compound; space group; system; method; volume [Å³ per atom]
BaSb₂; P2₁/m; +3% uniaxial deformation along [010]; PET-MAD-S 1.6 (machine-learned potential); 36.6